First-principles data

crystal & case & theory & remark & result \\
\hline
(001)-oriented monoclinic HfO₂ after surface hydroxylation (7.6 × 10¹⁴ OH/cm² in bridging sites) & surface O atom (bonded to 2 Hf, and to Al of the adsorbate; 0.2 Å below the adsorbate-free surface's top heavy atom) beside the adsorbed product of the step O-H* + AlCl3 → O-AlCl2* + HCl, surface coverage 0.95 nm⁻² & HSE06 ΔSCF on r2SCAN+rVV10 geometries & its lab check passed, but had no case like this; the product may have lower forms & O 1s binding energy (referenced to the vacuum level of the adsorbate-free surface, calibrated to one measured line) 535.79 eV; oxygen 1s core-electron binding energy shift (ΔCEBE) from the same level in the substrate 0.48 eV \\
hydroxylated α-cristobalite SiO₂(101) (single silanols, 4.9 OH/nm²) & surface O atom (bonded to H and Si, and to Ta of the adsorbate; donating an H bond to O; 0.1 Å above the adsorbate-free surface's top heavy atom) beside intact adsorbed TaI5, surface coverage 0.61 nm⁻² & HSE06 ΔSCF on r2SCAN+rVV10 geometries & its lab check passed, but had no case like this & O 1s binding energy (referenced to the vacuum level of the adsorbate-free surface, calibrated to one measured line) 539.21 eV; oxygen 1s core-electron binding energy shift (ΔCEBE) from the same level in the substrate 1.26 eV \\
clean Ir(111) & O atom (in C5O5W; bonded to C; O-C 1.14 Å; one of 3 alike) of the adsorbed product of the step W(CO)6 → W(CO)5* + CO*, surface coverage 0.98 nm⁻² & RPBE ΔSCF on r2SCAN+rVV10 geometries & its lab check passed, but had no case like this; the product may have lower forms & O 1s binding energy (referenced to the Fermi level, calibrated to one measured line) 532.06 eV \\
hydroxyl-terminated α-Al₂O₃(0001) at a bridging OH coverage of 15.3 nm⁻² & O atom (in a molecule with no bond to the surface; bonded to C; accepting 2 H bonds from O) of intact adsorbed benzaldehyde, surface coverage 0.73 nm⁻² & PBEsol ΔSCF on r2SCAN+rVV10 geometries & its lab check passed, but had no case like this; less sure, as electrons probably drifted into a level that the hole pulls down & O 1s binding energy (referenced to the vacuum level of the adsorbate-free surface, calibrated to one measured line) 536.33 eV; oxygen 1s core-electron binding energy shift (ΔCEBE) from the same level in the substrate 1.99 eV \\
amorphous InGaZnO4 with 6.9 OH per nm² & O atom (in ClHInO; bonded to H and In, and to Ga of the surface; donating an H bond to O) of the adsorbed product of the step O-InCl2* + H2O → O-InCl(OH)* + HCl (earlier: InCl3 monomer binds at O-H and loses Cl as HCl), coverage 0.86 per nm² & PBEsol ΔSCF on r2SCAN+rVV10 geometries & its lab check passed, but had no case like this; one small patch, and a learned potential made the glass; the surface is metastable, as it has a lower form; the product may have lower forms & O 1s binding energy (referenced to the vacuum level of the adsorbate-free surface, calibrated to one measured line) 535.82 eV; oxygen 1s core-electron binding energy shift (ΔCEBE) from the same level in the substrate 1.18 eV \\
amorphous Ta2O5 with 4.7 OH per nm² & surface O atom (bonded to 2 H and Ta; donating an H bond to Cl; 2.0 Å below the adsorbate-free surface's top heavy atom) beside reacted HCl (split into Cl (on Ta) and H (on O)), coverage 0.79 per nm² & r2SCAN ΔSCF on r2SCAN+rVV10 geometries & its lab check passed, but had no case like this; one small patch, and a learned potential made the glass; the surface is metastable, as it has a lower form; other products may be lower & O 1s binding energy (referenced to the vacuum level of the adsorbate-free surface, calibrated to one measured line) 538.77 eV; oxygen 1s core-electron binding energy shift (ΔCEBE) from the same level in the substrate 3.54 eV; initial-state contribution to the substrate-referenced oxygen 1s binding-energy shift 1.50 eV; relaxation contribution to the O 1s chemical shift with respect to the substrate peak 2.04 eV \\
hydroxylated monoclinic ZrO2(-111), with 4.5 bridging OH per nm² & surface O atom (bonded to 3 Zr, and to Si of the adsorbate; 0.8 Å below the adsorbate-free surface's top heavy atom) beside intact adsorbed Si(OEt)4, coverage 0.75 per nm² & r2SCAN ΔSCF on r2SCAN+rVV10 geometries & its lab check passed, but had no case like this; a bond of the surface opens & O 1s binding energy (referenced to the vacuum level of the adsorbate-free surface, calibrated to one measured line) 535.55 eV; oxygen 1s core-electron binding energy shift (ΔCEBE) from the same level in the substrate 0.89 eV; initial-state contribution to the substrate-referenced oxygen 1s binding-energy shift 0.44 eV; relaxation contribution to the O 1s chemical shift with respect to the substrate peak 0.45 eV \\
hydroxylated wurtzite ZnO(0001), with 5.6 bridging OH per nm² & surface O atom (bonded to H and Zn, and to Ga of the adsorbate; 0.5 Å above the adsorbate-free surface's top heavy atom) beside the adsorbed product of the step O-GaMe2* + H2O → O-GaMe(OH)* + CH4 (earlier: GaMe3 binds at O-H and loses Me as CH4), coverage 0.92 per nm² & HSE06 ΔSCF on r2SCAN+rVV10 geometries & its lab check passed, but had no case like this; the slab has an unscreened polarization field; the slab's own field lowers the top's lines by roughly 0.2 eV against the substrate's; the product may have lower forms & O 1s binding energy (referenced to the vacuum level of the adsorbate-free surface, calibrated to one measured line) 534.85 eV; oxygen 1s core-electron binding energy shift (ΔCEBE) from the same level in the substrate 1.74 eV \\
hydroxylated (001) surface of anatase TiO₂ with 4.7 terminal OH groups per nm² & surface O atom (bonded to O and 3 Ti; 2.0 Å below the adsorbate-free surface's top heavy atom) beside reacted XeF2 (split into Xe (with no bond to the surface) and 2 × F (on Ti)), surface coverage 0.78 nm⁻² & PBEsol ΔSCF on r2SCAN+rVV10 geometries & its lab check passed, but had no case like this; the real surface's full reconstruction is left out; other products may be lower & O 1s binding energy (referenced to the vacuum level of the adsorbate-free surface, calibrated to one measured line) 538.21 eV; oxygen 1s core-electron binding energy shift (ΔCEBE) from the same level in the substrate 2.52 eV \\
clean rutile SnO₂(110) surface & surface O atom (bonded to 2 Sn, and to Mo of the adsorbate; 0.2 Å above the adsorbate-free surface's top heavy atom) beside reacted MoF6 (split into F5Mo (on O and Sn) and F (on Sn)), surface coverage 0.78 nm⁻² & HSE06 ΔSCF on r2SCAN+rVV10 geometries & its lab check passed, but had no case like this; other products may be lower; less sure, as electrons probably drifted into a level that the hole pulls down & O 1s binding energy (referenced to the vacuum level of the adsorbate-free surface, calibrated to one measured line) 538.49 eV; oxygen 1s core-electron binding energy shift (ΔCEBE) from the same level in the substrate 1.48 eV \\
monoclinic HfO₂(010) between platinum(111) electrodes & O atom (bonded to 3 Hf at 1.98 to 2.17 Å; 3.7 Å from the defect's centre; 4.4 Å into the monoclinic HfO2(010) from the electrode's outer plane) at C on O's site (1.3 Å outside the electrode's outer plane) in a stack & PBEsol ΔSCF on r2SCAN geometries & atoms' shifts narrowly missed their lab check; one small model of the interface; atoms move off their sites; the oxide's binding energies are probably too high & O 1s BE (vs. E_F, calibrated to one measured line) 530.33 eV \\
unfunctionalized (0001) face of hexagonal La₂O₃ & O atom (bonded to Mo, and to La of the surface; one of 2 alike) of intact adsorbed MoO2Cl2, surface coverage 0.83 nm⁻² & r2SCAN ΔSCF on r2SCAN+rVV10 geometries & its lab check passed, but had no case like this; a little less sure, as it converged slowly & O 1s binding energy (referenced to the vacuum level of the adsorbate-free surface, calibrated to one measured line) 535.43 eV \\